With PBEsol ΔSCF on r2SCAN+rVV10 geometries, we obtain for an N atom (bonded to 2 C and Hf; N-C 1.44 to 1.46 Å, N-Hf 2.03 Å) of intact adsorbed HfCp(NMe2)3 on F-terminated amorphous SiO$_{2}$ (4.1 F nm⁻²) (coverage 0.69 × 10¹⁴ cm⁻²) (remark: not checked against measurements; one small patch, and a learned potential made the glass; the surface is metastable, as it has a lower form) a core-level N 1s binding-energy shift (relative to N bonded to 2 C and Hf in gaseous HfCp(NMe2)3, a mean over 3 such atoms) of 0.69 eV.